Simulation summary

an optimally tuned hybrid run on CaAl2Si6O16 [P1] finished: calculated band gap = 9.25 eV